Calculated properties

* Ba₂Ir₂SO₃ (Pm): mBEEF (remark: doubtful: it includes the strain energy of another functional's geometry) mixing enthalpy with respect to Cmcm BaIrO₂ and Cmcm BaIrS₂ 76.53 meV atom⁻¹
* BaIrSO (P2₁/m): LAK (remark: doubtful: it includes the strain energy of another functional's geometry) mixing enthalpy with respect to Cmcm BaIrO₂ and Cmcm BaIrS₂ 59.88 meV atom⁻¹